r2SCAN+SOC predicts that CdIn2GeSbAs3 (Cm) (+1.5% uniaxial strain along [010]) has a calculated band gap of 0.00 eV.